tetragonal Pt2Ni (I4/mmm, #139) / LDA (remark: doubtful) / magnetocrystalline anisotropy energy (MAE, easy axis positive): 0.020 meV per atom / magneto-crystalline anisotropy energy (MAE) per volume (positive values favour an easy axis): 0.244 MJ/m³